formula, space group, case, functional, remark, result
aminated m-HfO2(001) with 3.8 bridging NH2/nm² and 3.8 bridging OH/nm², -, "surface O atom (bonded to 2 Hf, and to Hf of the adsorbate; 0.4 Å below the adsorbate-free surface's top heavy atom) beside the adsorbed product of the step N-H* + HfCl4 → N-HfCl3* + HCl, adsorption density 0.95 nm⁻²", r2SCAN ΔSCF on r2SCAN+rVV10 geometries, "its lab check passed, but had no case like this; the surface is metastable, as it has a lower form; the product may have lower forms", "binding energy E_b of the oxygen 1s level with respect to the vacuum level of the surface without adsorbates (calibrated to one measured line) 534.78 eV; O 1s BE shift from the substrate signal 0.07 eV; O 1s XPS shift due to initial-state effects, measured from the substrate's own peak -0.01 eV; ΔBE_final(O 1s) vs. substrate peak 0.08 eV"
transition structure for the gas-phase conversion of HfI4 and SiF(OSiH3)3 into HfFI3 and SiI(OSiH3)3, -, singlet path; second reactant: a molecular model of a fluoride; surface modeled: silica, ωB97X-D3(BJ), "another of the model's groups binds in the highest saddle, which may lie too low", d(Si–I) of the forming bond 2.73 Å; Mayer's bond order for the nascent silicon-iodine bond 0.60
single Ta-for-Al substitution in the surface plane of RhAl(110) with mixed Al/Rh termination, -, -, BEEF-vdW on rescaled rev-vdW-DF2 geometries, the same calculation in rev-vdW-DF2 missed its lab check on pure metals, "substitution energy of Ta for Al relative to bulk Ta and bulk Al 1.46 eV; impurity segregation energy, E(this site) − E(same site type 4.3 Å deep) -0.11 eV"
the reaction CHCHCHCHCCHC* + O* → CCHCHCHCCHC* + OH* on Rh(111), -, -, optB88-vdW//rev-vdW-DF2, not checked against measurements, reaction energy for separately adsorbed reactants and products 0.15 eV
o-Hf0.5Zr0.5O2(100) on a-Al2O3, -, Al atom (bonded to 5 O at 1.81 to 1.98 Å; 2.3 Å into the amorphous Al2O3 from the interface) in a stack, hybrid DFT (HSE06), one small model of the interface; the alloy is an ordered stand-in, ground-state Al partial charge from intrinsic atomic orbitals 1.32 e
gas-phase dissociative ionization e⁻ + SeMeBr → SeBr⁺ + CH3 + 2 e⁻, -, -, CCSD(T)//ωB97X-D3(BJ), not checked against measurements, 0 K thermochemical limit for the reaction 11.66 eV
Si–C bond cleavage by HF in the low-k organosilicate cluster model Si(OH)F2-CH3 in aqueous solution, -, "microsolvated by 3 extra waters, 1 mol/L etchant, associative route", PBE0-D3(BJ)/SMD//B3LYP-D4, this method missed its lab check, "Gibbs energy change ΔG for forming the prereaction complex from the separated reactants at 25 °C 20.0 kJ mol⁻¹; G(TS1) − ΣG(isolated reactants) at 25 °C (Si–F bond formation and 2 H transfers) 59.7 kJ mol⁻¹; Gibbs energy of the addition intermediate at 25 °C measured from the isolated reactants 30.9 kJ mol⁻¹; Gibbs free energy of TS2 (Si–C bond cleavage with 2 H transfers) relative to the separated reactants at 25 °C 145.3 kJ mol⁻¹; G_rel of the product complex (25 °C, reference: infinitely separated reactants) -51.4 kJ mol⁻¹"
gaseous RuMeF3, -, name: trifluoro(methyl)ruthenium, ωB97M-V//ωB97X-D3(BJ), not checked against measurements; a ground state's spin is unsure; spin-contaminated; lacks the spin-orbit correction, first adiabatic ionization energy (cation relaxes to a rearranged structure) 9.72 eV
gaseous SiMe3Cl, -, name: chlorotrimethylsilane, binary-encounter-Bethe (BEB) theory on Hartree-Fock orbitals with an ωB97M-V threshold, not checked against measurements, electron-impact ionisation rate coefficient for Maxwellian electrons at kT = 2 eV 2.6e-16 m³/s; electron-impact ionisation rate coefficient for Maxwellian electrons at kT = 3 eV 2.4e-15 m³/s; electron-impact ionisation rate coefficient for Maxwellian electrons at kT = 5 eV 1.8e-14 m³/s; electron-impact ionisation rate coefficient for Maxwellian electrons at kT = 10 eV 1e-13 m³/s
ordered Hf0.5Zr0.5O2, Pc, "Y replacing Zr, atomically ordered alloy, global-minimum geometry for each charge state q", DD-r2SCAN, not checked against measurements, "lowest of the three principal elastic dipole components, charge -1, Fermi level pinned to the VBM (positive = lattice dilation) 6.0 eV; intermediate principal value of the force dipole tensor (elastic dipole, positive for dilation of the crystal) in the -1 charge state, E_F at the valence band top 9.8 eV; highest principal component of the elastic dipole tensor, P_max (charge state -1, Fermi level at the valence band maximum, positive for expansion of the host) 12.9 eV"
CdSe, F-43m, "twin lamella three spacings thick on (111), both faces together, repeated every 53 Å", HSE06 on r2SCAN geometries, not checked against measurements, theoretical band gap of the perfect crystal 1.486 eV
gaseous GeF4(thf), -, thf: tetrahydrofuran, PBE0-D3(BJ), -, Ge-F bond length (central atom to ligand) 1.715 Å; Ge-O bond length (central atom to ligand) 2.112 Å; intrinsic atomic orbital charge on the central Ge 1.95 e; atoms-in-molecules (AIM) charge of the central Ge atom 2.73 e
Zn(C2H5)(acac) adsorbed on the Ru(0001) surface, -, acac: acetylacetonate, rev-vdW-DF2, -, nearest-neighbour Zn_ads–Ru_surf distance 2.61 Å; nearest-neighbour H_ads–Ru_surf distance 1.91 Å; nearest-neighbour O_ads–Ru_surf distance 2.14 Å; nearest-neighbour C_ads–Ru_surf distance 2.20 Å; Zn–C bond length in the adsorbate 1.98 Å; d_max(C-C) within the adsorbate 1.52 Å
"bare Si(100), with buckled dimers (p(2×2))", -, "C atom (in CHO2; bonded to H and 2 O) of reacted HCOOH (split into CHO2 (on Si) and H (on Si)), coverage 0.85 per nm²", HSE06 ΔSCF on r2SCAN+rVV10 geometries, "not checked against measurements; other products may be lower; less sure, as electrons probably drifted into a level that the hole pulls down", ΔE_b(C 1s) relative to the C site with bonds to H and 2 O in an isolated HCOOH molecule -2.59 eV
dipolar dissociation (DD) channel e⁻ + ZrF4(CO) → F⁻ + [ZrF3(CO)]⁺ + e⁻ (gas phase), -, -, PBE0-D3(BJ)//ωB97X-D3(BJ), not checked against measurements, 0 K thermochemical limit for the reaction 10.26 eV
bare (111) face of copper, -, "reaction [C6H4N3]* + Hf(NMe2)4 → NMe2* + [C6H4N3]Hf(NMe2)3* (Hf(NMe2)4 = tetrakis(dimethylamido)hafnium) at a full inhibitor layer of benzotriazole (bound by benzotriazole → C6H4N3* + ½ H2; 4.7 per nm²), 1.48 nm² supercell", optB88-vdW//r2SCAN+rVV10, "not checked against measurements; a structure isn't fully relaxed; from a constrained structure, not a true saddle", apparent activation energy relative to the separated reactants 4.41 eV; transition-state energy relative to the adsorbed state 5.29 eV
the gas-phase reaction Al(CH3CH(CH2)CH3)2Cp → Al(CH3CH(CH2)CH3)(CH3)Cp + CH3CHCH2, -, -, transition-state theory on ωB97M(2)//PBE0-D3(BJ) with Lindemann falloff, "the same calculation in ωB97M-V missed its lab check on main-group rates; a bond opens before this saddle, over an unknown barrier", decadic logarithm of the maximum rate coefficient in s⁻¹ at 300 °C in 100 Pa of N2 -4.4
amorphous InGaZnO_x (In/Ga/Zn molar ratio 4/2/3), -, "Zn atom (bonded to 4 O; 3.29 Å from the defect) at an O vacancy holding one H (charge -1; as H on metal; the missing O was bonded to 1 In, 1 Ga and 1 Zn; nearest metals Ga at 1.4 Å, In at 1.8 Å, Zn at 2.2 Å, In at 3.2 Å and Zn at 3.3 Å)", DFT (r2SCAN), "such values missed their lab check; a learned potential made the glass; it may ionize in a larger cell; metals trap two of the electrons, and in HSE06 such forms are almost never as stable as charge +1", ⁶⁷Zn quadrupolar coupling constant C_Q -21.9 MHz; asymmetry parameter η of the electric field gradient tensor 0.72
gaseous B(CF3)Cl2, -, name: dichloro(trifluoromethyl)borane, ωB97M-V//ωB97X-D3(BJ), -, energy of the relaxed cation relative to the cation at the neutral geometry -1.00 eV; anion relaxation energy (E_relaxed − E_neutral geometry) -0.52 eV
zinc-blende SiC, -, Na replacing C, r2SCAN with HSE06 band edges, an unsure finite-size correction, "ZPL of the conduction-band-to-defect transition (initial charge state +3) 1.16 eV; relaxation energy for electron capture in charge state +3 0.59 eV; average phonon energy ⟨ħω⟩ for electron trapping at a defect of charge +3 35 meV; S (Huang–Rhys, lower bound) for e⁻ capture at q = +3 17.0; classical barrier for nonradiative electron capture in the +3 charge state 0.14 eV; full width at half maximum of the emission band at room temperature for electron capture at charge +3 0.44 eV"
β-NiAl, -, vanadium replacing Al, DFT-PBEsol, not checked against measurements, "formation energy relative to the unstrained crystal at -1.5% hydrostatic volume strain 11 meV; formation energy relative to the unstrained crystal at +1.5% hydrostatic volume strain -9 meV; E_f(ε) − E_f(0) for biaxial strain ε = -2% in the (001) plane 4 meV; E_f(ε) − E_f(0) for biaxial strain ε = +2% in the (001) plane -11 meV; formation energy change ΔE_form (uniaxial stress ∥ [100], -1% strain) 1 meV; formation energy change ΔE_form (uniaxial stress ∥ [100], +1% strain) -2 meV"
CH3C(CH)(CH3)NH2/Ir(111) adsorption system, -, -, rev-vdW-DF2, -, adsorbate net charge from Bader charge analysis -0.01 e; ΔΦ upon adsorption (1 adsorbate per 1.03 nm²) -1.31 eV; highest harmonic wavenumber of the adsorbate 3390 cm⁻¹
ZB InAs, -, "F replacing As, q = 0, F displaced into an interstitial–vacancy-like geometry, n_def = 1 × 10²⁰ cm⁻³, T = 300 K, BTE-RTA", PBEsol (partly with r2SCAN force constants) + T-matrix and Boltzmann transport, "the same calculation in r2SCAN missed its lab check; the host's gap nearly or wholly closes in this functional; rough, as an atom is too loosely held to be harmonic", phonon frequency f_50 at 50% of the accumulated κ_ph 0.70 THz; phonon mean free path Λ corresponding to a normalized cumulative thermal conductivity of 50% 210 nm
a-MgSiO3, -, "reaction Si-O + HF → Si-F + H-O of one molecule with one Si-O bond, at one 1.62 Å bond picked as typical, with the attacked Si bonded to 4 O, and the leaving O to 1 Si and 2 Mg at angles of 98° and 130° to the bond, before the molecule comes", r2SCAN+rVV10, a learned potential made the glass, partial charge of the attacked silicon from Bader analysis 3.22 e; QTAIM charge of the leaving O atom -1.63 e